1. Si3Ge7 (R3m): r2SCAN reciprocal of the direction-averaged inverse hole effective mass 0.109 m0
2. Ba4 O10 Si3 (I4/mmm, no. 139): PBEsol (remark: doubtful) reciprocal of the direction-averaged inverse hole effective mass 1.367 m0
3. ordered LiCaBr$_{0.5}$Cl$_{2.5}$ (P1, no. 1): PBEsol (remark: doubtful) reciprocal of the direction-averaged inverse hole effective mass 1.785 m0
4. Hf1 S5 Se1 Zr2 (P3m1, no. 156): r²SCAN+D3(BJ) reciprocal of the direction-averaged inverse hole effective mass 0.339 m0
5. Ba4 Cl4 I1 Sb1 (Cm, no. 8): PBEsol (remark: doubtful) reciprocal of the direction-averaged inverse hole effective mass 1.679 m0
6. Cd2Zn4S3Se3 (P3m1): PBEsol reciprocal of the direction-averaged inverse hole effective mass 0.319 m0, VRH shear modulus G 24.30 GPa, Hill-averaged Young's modulus 64.66 GPa, elastic stiffness c11 94.46 GPa, elastic stiffness c12 47.48 GPa
7. Ba2 Br2 Ca1 Cl1 Sb1 (P4/mmm, no. 123): r2SCAN reciprocal of the direction-averaged inverse hole effective mass 0.321 m0
8. ordered Ba$_{1.5}$Sr$_{0.5}$GeTe$_{4}$ (Pm, no. 6): PBEsol (remark: doubtful: the gap is so narrow that the bands may be inverted) reciprocal of the direction-averaged inverse hole effective mass 0.234 m0
9. Ca3ZnO4 (Pm): r2SCAN (remark: doubtful) reciprocal of the direction-averaged inverse hole effective mass 1.643 m0
10. Hg3 S2 Te1 (C2, no. 5): optB88-vdW reciprocal of the direction-averaged inverse hole effective mass 1.146 m0
11. Ba2AuAs (R-3m): LDA (remark: doubtful) reciprocal of the direction-averaged inverse hole effective mass 0.588 m0
12. Cd1 In2 S2 Se2 (C2, no. 5): r²SCAN+D3(BJ) reciprocal of the direction-averaged inverse hole effective mass 0.386 m0
13. Ge8 Si3 Sn1 (Pmm2, no. 25): r²SCAN+SOC (remark: doubtful: the gap is so narrow that the bands may be inverted) reciprocal of the direction-averaged inverse hole effective mass 0.091 m0
14. Bi1 O2 Sb3 Se4 (Cm, no. 8): r²SCAN+D3(BJ)-ATM reciprocal of the direction-averaged inverse hole effective mass 0.516 m0
15. Ge1 Hf1 O8 Si2 (Cmmm, no. 65): SCAN+rVV10 reciprocal of the direction-averaged inverse hole effective mass 1.557 m0
16. ordered Sc$_{0.25}$In$_{0.25}$Al$_{0.5}$N (R3m, no. 160): PBEsol reciprocal of the direction-averaged inverse hole effective mass 0.698 m0, VRH shear modulus G 139.5 GPa, Hill-averaged Young's modulus 346.3 GPa, elastic stiffness c11 432.0 GPa, elastic stiffness c12 137.8 GPa
17. Ir1 Li1 Sn1 Ti1 (F-43m, no. 216): PBEsol reciprocal of the direction-averaged inverse hole effective mass 0.802 m0, VRH shear modulus G 73.50 GPa, Hill-averaged Young's modulus 190.8 GPa, elastic stiffness c11 217.9 GPa, elastic stiffness c12 126.7 GPa
18. half-Heusler TaIrGe: PBEsol+SOC (remark: doubtful) reciprocal of the direction-averaged inverse hole effective mass 0.882 m0
19. LiNbO3-type MgTiO$_{3}$: r²SCAN+D3(BJ) reciprocal of the direction-averaged inverse hole effective mass 1.957 m0
20. Br1 Cd1 I5 In1 Tl1 (P1, no. 1): r2SCAN reciprocal of the direction-averaged inverse hole effective mass 0.825 m0, highest phonon frequency at q = 0 for the cell used in the calculation 151.7 cm-1, excess enthalpy over a mechanical mixture of P312 TlCdInBr$_{6}$ and P312 TlCdInI$_{6}$ 0.355 meV per atom
21. Cu1 Li1 S4 Sc2 (I-42m, no. 121): optB88-vdW (remark: doubtful) reciprocal of the direction-averaged inverse hole effective mass 2.457 m0
22. As1 At1 Cd2 (I-42d, no. 122): r2SCAN reciprocal of the direction-averaged inverse hole effective mass 0.165 m0, highest phonon frequency at q = 0 for the cell used in the calculation 244.9 cm-1
23. At2 Zn1 (P-3m1, no. 164): LDA (VWN) reciprocal of the direction-averaged inverse hole effective mass 0.452 m0
24. BaCa2S3 (P-3m1): GLLB-SC reciprocal of the direction-averaged inverse hole effective mass 0.673 m0
25. Ge1 Pb1 S2 Sn4 Te4 (Cm, no. 8): LDA (remark: doubtful: the gap is so narrow that the bands may be inverted) reciprocal of the direction-averaged inverse hole effective mass 0.102 m0
26. SrSn4S5 (Immm): HISS+SOC reciprocal of the direction-averaged inverse hole effective mass 0.121 m0
27. Cs2TaNbO6 (R3m): r2SCAN (remark: doubtful) reciprocal of the direction-averaged inverse hole effective mass 2.394 m0
28. Br2 H1 K1 (R-3m, no. 166): optPBE-vdW reciprocal of the direction-averaged inverse hole effective mass 1.424 m0, elastic stiffness c11 10.66 GPa, elastic stiffness c12 8.70 GPa, elastic stiffness c13 10.85 GPa, elastic stiffness c33 25.36 GPa
29. Cs1 Li2 Sb1 (Fm-3m, no. 225): AK13 reciprocal of the direction-averaged inverse hole effective mass 0.390 m0
30. ordered Al$_{2}$CS$_{0.5}$Se$_{0.5}$ (I-4, no. 82): PBEsol reciprocal of the direction-averaged inverse hole effective mass 0.432 m0, VRH shear modulus G 63.62 GPa, Hill-averaged Young's modulus 160.3 GPa, elastic stiffness c11 169.2 GPa, elastic stiffness c12 78.77 GPa
31. As1 Li3 O4 (I-42m, no. 121): r²SCAN+D3(BJ) (remark: doubtful) reciprocal of the direction-averaged inverse hole effective mass 6.902 m0
32. Ba2 Cl2 F1 H1 (P-4m2, no. 115): PBEsol (remark: doubtful) reciprocal of the direction-averaged inverse hole effective mass 2.955 m0